Computed values

| Formula | Symmetry | Method | Remark | Result |
|---|---|---|---|---|
| La₆CoRhIr₂ | #146 | r2SCAN | metallic, and in good metals electrons carry most of the heat | bulk/shear modulus ratio 3.01; longitudinal elastic wave velocity (vl) 3.11 km/s; shear sound velocity 1.49 km/s; mean sound velocity vm 1.68 km/s; ΘD 162 K; κph,min 0.36 W/(m K) |
| BaGeN2 | Cmce | r²SCAN shifted to the HSE06 gap | - | direct absorption onset at α = 1 μm⁻¹ 3.84 eV; calculated excess of the optical onset over the energy gap 0.43 eV; direct absorption onset at α = 10 μm⁻¹ 4.32 eV; direct absorption coefficient at 589 nm 0.00 per μm; ideal solar cell efficiency for a 0.5 μm thick absorber with direct absorption only 0.2 % |